First-principles data

At the N12-SX level, the (010) facet of CdZn4Se3Te2 in Imm2 (8.4 Å thick film) shows a valence band maximum below the vacuum level of 5.4 eV.

At the r²SCAN level, CaWF6 in Fm-3m shows an a of 8.436 angstrom, a D_calc of 3.738 g/cc, a mean distance to the closest neighbouring atom of 2.005 angstrom and a shortest interatomic distance d_min of 1.971 angstrom.

According to PBEsol+DMFT, N substituting for O (N(O)) (site 1 of 2) in paramelaconite (Cu4O3) (dopant: N, 16.7%) has a maximum long-time d-shell magnetic moment in the paramagnetic phase of 0.029 Bohr magnetons and a largest unscreened (instantaneous) d-shell local moment of 0.385 Bohr magnetons.

According to HSE06, La substituting for Sc in ScAgZn2 in Fm-3m (1 in 8) has a near-Fermi-level density of states (DOS, window half-width ≈ 0.4 eV) of 0.328 states/eV per atom.

According to PBEsol, Pt substituting for Ag (Pt(Ag)) in CsRb2Ag3Bi2 in R-3m (1/12 substitution) has an energy of substitution of 0.6 eV.

At the r²SCAN+D3(BJ)-ATM level, Sr2Zn2GeSn in P-6m2 shows a near-Fermi-level density of states (DOS, window half-width ≈ 0.4 eV) of 0.256 states/eV per atom.

According to PBEsol+DMFT, Cr4AgZnTe2Se6 in R3m has a maximum long-time d-shell magnetic moment in the paramagnetic phase of 3.326 Bohr magnetons and a largest unscreened (instantaneous) d-shell local moment of 3.528 Bohr magnetons.

According to HSE06, Ni substituting for Pd (Ni(Pd)) (site 3 of 3) in vysotskite (PdS) (1/16 substitution) has an energy of substitution of 0.1 eV.

At the r²SCAN level, the (010) surface of PdTeSe in P21/m (5.9 Å film) shows a vacuum work function of 5.2 eV.

At the LDA level, Mg2SbAsSe6 in R3 (remark: doubtful: it includes the strain energy of another functional's geometry) shows a ΔE_mix vs. R-3 MgSbSe3 and R-3 MgAsSe3 of 2.466 meV per atom.

According to HSE06+D3(BJ), a neutral S-on-W antisite (next to 4 S and 2 Se) in W2S3Se in Pc (48-atom cell) has a calculated widest gap in the density of states around E_F of 0.653 eV and a calculated occupied-unoccupied gap of 0.653 eV.

According to PBEsol, Mg substituting for In in CoPdAu2In in P3m1 (1 in 6) has a near-Fermi-level density of states (DOS, window half-width ≈ 0.4 eV) of 0.948 states/eV per atom, a degree of spin polarisation around E_F of 0.75 %, a M_tot per cell of 0.140 Bohr magnetons and a maximum atom-resolved spin moment of 1.878 Bohr magnetons.

At the PBEsol level, SrNiTeO6 in P312 shows a calculated energy gap of 1.2 eV.

At the PBEsol level, Pd substituting for Hg (Pd(Hg)) in stannite Cu2HgSnTe4 (1/4 substitution) (remark: doubtful: it includes the strain energy of another functional's geometry) shows an energy of substitution of 0.4 eV.

According to HSE06, Ag2SiTe3 in Cmc21 has an effective mass of electrons of 0.15 m_0.

At the optB88-vdW level, the (10-11) facet of Mg2YAs2 in P-3m1 (13.1 Å thick film) shows a vacuum work function of 2.8 eV.

At the HSE06 level, Ca2HfZr3Ir4 in C222 (remark: doubtful: it includes the strain energy of another functional's geometry) shows a ΔE_mix vs. I4/mmm CaHf2Ir2 and I4/mmm CaZr2Ir2 of 0.719 meV per atom.

At the PBEsol level, the (11-20) facet of RhSn in P6_3/mmc (7.8 Å thick film) shows a vacuum work function of 4.5 eV.

At the r²SCAN+D3(BJ) level, Ga6Te5Se in Cm shows a calculated direct band gap of 1.199 eV.

According to r²SCAN+SOC, a neutral H interstitial in Ag4Al3 in R3 (28-atom cell, Ag-rich) (remark: doubtful: it includes the strain energy of another functional's geometry) has a defect formation enthalpy ΔH_f of 0.8 eV.

According to PBEsol, BaInGa2Ge in C2 has an a of 6.762 angstrom, a lattice constant b of 10.46 angstrom, a lattice constant c of 4.694 angstrom, a D_calc of 6.437 g/cc, a mean distance to the closest neighbouring atom of 2.791 angstrom and a β (conventional cell) of 133.8 degrees.

According to HSE06, the (100) facet of Sc3PdO in I4/mcm (6.0 Å thick film) has a calculated energy gap of 0.0 eV.

At the r²SCAN+rVV10 level, C substituting for N (site 3 of 4) in Sc7AlN8 in P2/m (1 in 16) shows an energy of substitution of 4.3 eV.

According to PBEsol, the (100) facet of Ga5As4Sb in I-4m2 (4.1 Å thick film) has a valence band maximum below the vacuum level of 4.8 eV.

According to PBEsol, the (001) facet of Na4UO5 in I4/m (4.6 Å thick film) has an electron affinity (EA) of 2.1 eV.

At the PBEsol level, Zn substituting for Al (Zn(Al)) in Sr2FeAlO6 in P4/mmm (1/4 substitution) (remark: doubtful) shows a near-Fermi-level density of states (DOS, window half-width ≈ 0.4 eV) of 0.407 states/eV per atom, a degree of spin polarisation around E_F of -7.50 % and a M_tot per cell of 13.55 Bohr magnetons.

According to PBEsol, a thin film exposing the (110) face of Co5Pt4 (approximately 11 Å thick, {100} in cubic notation) has a magnetic moment of 1.2 μB per atom.

According to PBEsol, H substituting for O (H(O)) (next to 2 Cu) in Ba2CuO3 in Immm (1/15 substitution) has an energy of substitution of 2.4 eV.

According to AM05, the (100) surface of Na2HgSnSe4 in I-4 (6.7 Å film) has a valence band maximum below the vacuum level of 5.7 eV.

According to r²SCAN, the (010) facet of alpha-LiN3 (6.6 Å thick film) has an electron affinity (EA) of 1.7 eV.

At the SCAN+rVV10 level, Li2IrI6 in P-31m (remark: doubtful: the cells may be in different spin or electronic states, so their differences needn't come from the stated change) shows a near-Fermi-level density of states (DOS, window half-width ≈ 0.4 eV) of 0.721 states/eV per atom.

According to HSE06, Ba2TlNbO6 in C2/m has a calculated widest gap in the density of states around E_F of 3.528 eV and a calculated occupied-unoccupied gap of 3.528 eV.